Calculated properties

Q: What does r2SCAN give for Pd on a lattice site paired with H at an interstitial site in Si (charge +1, Cs symmetry, local vibrational mode: the highest of 2, mainly a stretch of Pd-H)?
A: The fractional contribution of the defect's hydrogen atom to the kinetic energy of the mode is 0.99 and the angular deviation from ⟨111⟩ of the motion of the hydrogen atom in the defect is 9 degrees.

Task: estimate the r2SCAN result for a Si-on-Zr substitution in baddeleyite (ZrO2) (charge 0, C1 symmetry, local vibrational mode: the 2nd highest of 3) (remark: the structure may be metastable in r2SCAN).
Answer: fraction of the mode's kinetic energy on one O atom 1.66 Å from the defect Si atom 0.41, fraction of the mode's kinetic energy on one O atom 1.67 Å from the defect Si atom 0.29, fractional contribution of the defect's silicon atom to the kinetic energy of the mode 0.18 and fraction of the mode's kinetic energy on one O atom 1.64 Å from the defect Si atom 0.06

Task: estimate the r2SCAN result for a Ca-on-Ga substitution paired with H at an interstitial site in GaN (charge 0, Cs symmetry, local vibrational mode: the highest of 4, mainly a stretch of N-H).
Answer: fractional contribution of the defect's hydrogen atom to the kinetic energy of the mode 0.94, fraction of the mode's kinetic energy on one N atom 1.02 Å from the defect H atom 0.06 and angle of the mode eigenvector to the crystallographic c axis at the defect's hydrogen atom 71 degrees

Task: estimate the r2SCAN result for a Mg-on-Si substitution in beta-Si3N4 (P6_3/m) (charge 0, Cs symmetry, local vibrational mode: the 2nd highest of 6, mostly of atoms other than the defect's Mg) (remark: may lie within the host's longitudinal optical band).
Answer: mode kinetic energy fraction on N at 1.92 Å from the defect Mg atom (higher value of 2 such neighbors) 0.46, fraction of the mode's kinetic energy on an N atom 1.92 Å from the defect's Mg (smaller fraction of 2 such atoms) 0.30, largest single-atom fractional contribution to the kinetic energy of the mode among 4 nearby silicon atoms 0.07, modal KE fraction (nearby Si, 2nd highest value of 4) 0.04, fractional contribution of a nearby silicon atom to the kinetic energy of the mode (3rd highest of 4 such contributions) 0.04 and modal KE fraction (nearby Si, 4th highest value of 4) 0.03

Task: estimate the r2SCAN result for a Mg-on-Si substitution paired with a N-on-O substitution in alpha-quartz SiO2 (P3_221) (charge +2, C1 symmetry, local vibrational mode: the only one, mainly a stretch of O-N) (remark: may lie within the host's longitudinal optical band).
Answer: fractional contribution of the defect's nitrogen atom to the kinetic energy of the mode 0.45, fraction of the mode's kinetic energy on one O atom 1.28 Å from the defect N atom 0.39, fraction of the mode's kinetic energy on one O atom 1.60 Å from the defect N atom 0.02 and angle of the mode eigenvector to the crystallographic c axis at the defect's nitrogen atom 8 degrees

Task: estimate the r2SCAN result for N on a lattice site paired with H at an interstitial site in Ge (at the measured lattice, charge 0, C3v symmetry, local vibrational mode: the 3rd highest of 4).
Answer: fractional contribution of the defect's nitrogen atom to the kinetic energy of the mode 0.83, fractional contribution of the defect's hydrogen atom to the kinetic energy of the mode 0.06 and angular deviation from ⟨111⟩ of the motion of the nitrogen atom in the defect 0 degrees

Q: What does r2SCAN give for a Ca-on-Hf substitution paired with a N-on-O substitution in baddeleyite-type HfO2 (charge +2, at a 3-fold site of O, C1 symmetry, local vibrational mode: the 2nd highest of 2, an asymmetric O-N-O stretch)?
A: The fractional contribution of the defect's nitrogen atom to the kinetic energy of the mode is 0.53, the fraction of the mode's kinetic energy on one O atom 1.38 Å from the defect N atom is 0.27 and the fraction of the mode's kinetic energy on one O atom 1.35 Å from the defect N atom is 0.11.

Q: What does r2SCAN give for a vacancy of O next to interstitial H in wurtzite ZnO (P63mc) (charge +1, C3v symmetry, local vibrational mode: the highest of 2, 2-fold degenerate) (remark: the H fills the vacancy)?
A: The fractional contribution of the defect's hydrogen atom to the kinetic energy of the mode is 0.96.

Task: estimate the r2SCAN result for C on Si's site next to P on Si's site in 4H-SiC (P63mc) (4H polytype, charge +1, C1 symmetry, local vibrational mode: the 2nd highest of 7, mostly of atoms other than the defect's C and P, in a phonon gap).
Answer: fractional contribution of the defect's carbon atom to the kinetic energy of the mode 0.03

Task: estimate the r2SCAN result for a Si vacancy paired with H at an interstitial site in Si2N2O (Cmc2_1) (charge -3, C1 symmetry, local vibrational mode: the only one, mainly a stretch of O-H).
Answer: fractional contribution of the defect's hydrogen atom to the kinetic energy of the mode 0.94 and fraction of the mode's kinetic energy on one O atom 1.00 Å from the defect H atom 0.06

Task: estimate the r2SCAN result for a Si-on-Ga substitution paired with a Ga vacancy in InGaZnO4 (P2/m) (Ga and Zn ordered in rows, charge -2, C1 symmetry, local vibrational mode: the highest of 4, mainly a stretch of O-Si).
Answer: fraction of the mode's kinetic energy on one O atom 1.61 Å from the defect Si atom 0.52, fractional contribution of the defect's silicon atom to the kinetic energy of the mode 0.41 and fraction of the mode's kinetic energy on one O atom 1.65 Å from the defect Si atom 0.04

Q: What does r2SCAN give for a B-on-Mg substitution paired with H at an interstitial site in MgO (charge +2, Cs symmetry, local vibrational mode: the 7th highest of 7, a bend or wag of H across its bond to O)?
A: The fractional contribution of the defect's hydrogen atom to the kinetic energy of the mode is 0.71, the fraction of the mode's kinetic energy on one O atom 0.97 Å from the defect H atom is 0.02 and the angular deviation from ⟨110⟩ of the motion of the hydrogen atom in the defect is 0 degrees.

Task: estimate the r2SCAN result for an O vacancy paired with H at an interstitial site in α-Al2O3 (charge -3, C1 symmetry, local vibrational mode: the highest of 3).
Answer: fractional contribution of the defect's hydrogen atom to the kinetic energy of the mode 0.97 and angle of the mode eigenvector to the crystallographic c axis at the defect's hydrogen atom 57 degrees

Q: What does r2SCAN give for a C-on-O substitution paired with H at an interstitial site in beta-Ga2O3 (charge -1, at a 3-fold site of O, Cs symmetry, local vibrational mode: the highest of 4, mainly a stretch of C-H)?
A: The fractional contribution of the defect's hydrogen atom to the kinetic energy of the mode is 0.93 and the fractional contribution of the defect's carbon atom to the kinetic energy of the mode is 0.07.

Q: What does r2SCAN give for a Si-on-In substitution paired with H at an interstitial site in cubic In2O3 (charge +2, C1 symmetry, local vibrational mode: the highest of 7, mainly a stretch of O-H)?
A: The fractional contribution of the defect's hydrogen atom to the kinetic energy of the mode is 0.94, the fraction of the mode's kinetic energy on one O atom 0.98 Å from the defect H atom is 0.06 and the angular deviation from ⟨111⟩ of the motion of the hydrogen atom in the defect is 9 degrees.